monoclinic Tl₃BS₃ in P2₁/m; BSE on r2SCAN; boron K-edge XANES linear dichroic signal 18.03 Mb
triclinic NiV₄(PO₄)₆ in P1̄, temperature: 300; r2SCAN+U; four-phonon scattering fraction for heat-carrying modes at room temperature from the Boltzmann transport equation with r2SCAN+U 10.7 %; mean free path at which the normalized cumulative κph reaches 0.5 at room temperature in r²SCAN+U BTE calculations 23.7 nm
tetragonal BiFeO₄ in I4₁md; Boltzmann equation in r2SCAN+U (remark: without scattering by spins); ratio of the largest to the smallest principal lattice thermal conductivity at room temperature in r2SCAN with a Hubbard U correction 1.23; lattice thermal conductivity along the least conductive direction at room temperature (r2SCAN+U) 10.45 W/m·K; directionally averaged κL at room temperature (BTE, r2SCAN+U) 11.23 W/m·K
cinnabar (HgS) in P3₂21; r2SCAN+rVV10; mass density 8.11 g cm⁻³; decomposition energy (negative if stable) -158 meV atom⁻¹; atomisation energy per atom 2.15 eV per atom [experimental value: density 8.1 g/cm³ (trigonal, red, 293 K); HgS (phase not stated): cohesive energy 398.3 kJ/mol, or 2.064 eV per atom (enthalpy of atomisation at 298.15 K)]
hexagonal LaMg₄Cu in P6̄2m; DFT-r2SCAN; modulus of rigidity (G) 19 GPa; E 51 GPa
monoclinic double perovskite Sr₂ScNbO₆, (101̄) surface; r2SCAN+rVV10; γ_surf 1.52 J/m2
Ba5Ce4ZrO15 in C2/m; perturbation theory (r2SCAN); high-frequency dielectric constant used as input to AMSET 4.9
rhombohedral TlYTe₂ in R3̄m; strained cells' levels (r2SCAN, without spin-orbit coupling); deformation potential constant E1 for electrons 2.0 eV
monoclinic Zn₂NiTa₂O₈ in C2/c; r2SCAN with independent particles and HSE06's gap; Abbe value 44.7; variation of the optical absorption onset with polarisation 0.07 eV; IPA optical dielectric constant 4.06; theoretical maximum solar cell efficiency for a film 30 nm thick 0.0 %; optical absorption coefficient α at 589 nm 0.00 per μm
D023 HfAl3 in I4/mmm; DFT-r2SCAN; bulk modulus B 114 GPa
scheelite ZrGeO₄; HSE06, with r2SCAN's spin-orbit correction; calculated energy gap of the photodiode's absorbing layer 5.81 eV
Sr2HfO4 in Pbam; DFT-r2SCAN; formation enthalpy -3.41 eV per atom
cubic InS in Fm3̄m; r2SCAN+rVV10; plasma frequency along the a axis 6.46 eV; ωp,b 6.46 eV; ωp,c 6.46 eV; largest plasma energy ħω_p along any direction 6.46 eV
orthorhombic Y₆IrHg₅ in Immm; DFT-r2SCAN; V/N 24.4 Å³/atom
LiMg3Ga3 in Cmcm, (113) surface; DFT-r2SCAN; work function Φ 3.78 eV
AgIn3Sb2Te2 in P-4m2; DFT-HSE06; calculated VBM–CBM gap 0.39 eV
alpha-MnMoO₄, gap: own, wavelength: 589, thickness: 30; r2SCAN+U with independent particles and r2SCAN+U's gap, at 589 nm; refractive index n at 589 nm (below the direct band gap) 2.29; refractive-index anisotropy Δn at 589 nm (when below the direct energy gap) 0.091
triclinic ScV₁₅O₂₄ in P1; r2SCAN+U; V/N 10.2 Å³/atom
cubic Ca₃LaTe₄ in Pm3̄m; DFT-r2SCAN; mass density 4.85 g cm⁻³; decomposition energy (negative if stable) 31 meV atom⁻¹; atomisation energy per atom 4.28 eV per atom; N(EF) 0.27 per eV per atom
triclinic Na₂Ni₇O₁₄ in P1̄; r2SCAN+U; net magnetic moment μ 0.00 μB/atom
monoclinic LuMoO₄ in C2/c; DFT-r2SCAN; calculated Kane energy EP of the lowest direct interband transition 0.00 eV
Sr3Ga3N5 in C2/c, (001) surface; DFT-r2SCAN (remark: may be polar); γ_surf 1.04 J/m2
monoclinic Ta₂Mo₂C₃ in C2/m; DFT-r2SCAN; mass density 11.74 g cm⁻³; decomposition energy (negative if stable) 44 meV atom⁻¹; atomisation energy per atom 7.55 eV per atom; N(EF) 0.40 per eV per atom
orthorhombic Sr₄Mn₃O₁₀ in Cmce; Boltzmann equation in r2SCAN+U; relative contribution of phonon coherences to the lattice thermal conductivity at room temperature (BTE, r2SCAN+U) 26.49 %; average phonon linewidth-to-frequency ratio at room temperature from the Boltzmann transport equation with r2SCAN+U 3.13 %